{"compound": "cubic YCd2In", "space_group": "Fm-3m", "method": "DFT (r2SCAN)", "magnetic moment [μB per atom]": 0.00}
{"compound": "Li2TiSiO5", "space_group": "Pmn21", "method": "DFT (r2SCAN)", "density [g/cm³]": 3.11, "cohesive energy [eV/atom]": 5.92}
{"compound": "orthorhombic Sr2GaSn", "space_group": "Amm2", "method": "r2SCAN+rVV10", "density [g/cm³]": 4.64, "energy above competing phases [meV/atom]": 33, "cohesive energy [eV/atom]": 3.29, "states at Fermi level [per eV per atom]": 0.33}
{"compound": "AgPbCl3", "space_group": "R3c", "method": "r2SCAN, of the electrons alone, at long wavelengths", "birefringence": 0.074, "refractive index": 2.028}
{"compound": "Sr2Ca2SbBr5", "space_group": "Immm", "system": "gap: HSE06, wavelength: 589, thickness: 500", "method": "an independent-particle absorption spectrum with spin-orbit coupling (r2SCAN, with HSE06's shift)", "calculated height of the onset of absorption above the band gap with spin-orbit coupling [eV]": 0.00, "refractive index at 589 nm with spin-orbit coupling": 2.31, "birefringence at 589 nm with spin-orbit coupling": 0.377}
{"compound": "La2NiN", "space_group": "Cmcm", "method": "PBEsol, harmonic", "lowest optical phonon at Γ (negative if imaginary) by PBEsol [cm⁻¹]": 59, "highest phonon at Γ without the LO shift by PBEsol [cm⁻¹]": 338, "lowest phonon among the waves that double the cell (negative if imaginary) by PBEsol [cm⁻¹]": 29, "most imaginary phonon (negative, or 0 if there is none) by PBEsol [cm⁻¹]": 0, "top of the phonon spectrum by PBEsol [cm⁻¹]": 364, "mean phonon frequency by PBEsol [cm⁻¹]": 154}
{"compound": "tetragonal thorium orthogermanate", "space_group": "I41/a", "method": "DFT (r2SCAN)", "hole mass in the heaviest direction [mₑ]": 4.68, "holes' distance to the next band at their edge [eV]": 0.00, "electrons' least distance to the next band, among the states near their edge [eV]": 0.75, "holes' least distance to the next band, among the states near their edge [eV]": 0.00}
{"compound": "Cs2SCl6", "space_group": "Fm-3m", "method": "r2SCAN+rVV10", "volume [Å³ per atom]": 28.8}